Simulation summary

* NbPt₂Te₆ [C2/m]: DFT (PBEsol) mean distance from the Nb site to its 6 nearest neighbours 2.790 Å
* NbSnS4 [C2/m]: rev-vdW-DF2 mean distance from the Nb site to its 6 nearest neighbours 2.486 Å